Computed values

CaCuSn (Pnma, No. 62), Pb_Sn defect, 1 of 8 replaced / r2SCAN+SOC (remark: doubtful: it includes the strain energy of another functional's geometry) / substitutional energy: 0.27 eV
(10-10) In₂Mg surface (P-62m, No. 189), thickness t = 14.5 Å / PBEsol / surface energy per unit area: 0.59 J/m^2
Cu₆O₈Zn (Fm-3m, No. 225) / N12 / density of states within about 0.4 eV of the Fermi energy: 0.476 states/eV per atom
(100) AsRhS surface (Pmn2₁, No. 31), thickness t = 9.1 Å / HISS (remark: doubtful: it includes the strain energy of another functional's geometry) / surface energy per unit area: 1.68 J/m^2
Ca₃GaIr₂ (R-3c, No. 167), Si_Ga defect, 1 of 4 replaced / r2SCAN+SOC (remark: doubtful: it includes the strain energy of another functional's geometry) / substitutional energy: -0.62 eV
HgIn2PbCl4 (C2/m) / PBEsol / computed largest gap near E_F: 0.874 eV / computed highest occupied to lowest unoccupied eigenvalue gap: 0.874 eV
GePd₂ (P31m, No. 157), In_Ge defect (site 1 of 2), 1 of 9 replaced / r2SCAN / a-axis lattice constant: 6.771 angstrom / c lattice constant: 3.472 angstrom / average distance from the dopant site to its 9 nearest neighbors: 2.657 angstrom / change in cell volume per atom: 1.882 %
MgO₂ (Pa-3, No. 205), In_Mg defect, doped with 25% indium / r2SCAN / cell spin magnetic moment: 1 μ_B / highest spin moment of any atom: 0.479 μ_B